Simulation summary

Within PBEsol on r2SCAN+rVV10 geometries, the 8-cation-layer unsupported (100) slab of polar Pmn2_1 HfO2 (indexed with a = 3.4 Å, b = 5.1 Å, c = 3.8 Å, coverage of 3 H2O per 39 Å² on each surface) (remark: the same calculation in r2SCAN+rVV10 missed its lab check) is found to have an E_surf (mean of both faces, relative to the crystal and free H2O at 0 K) of -0.1 J/m² and a ΔE_ads per H2O vs. the bare slab (exothermic if negative) of -1.600 eV.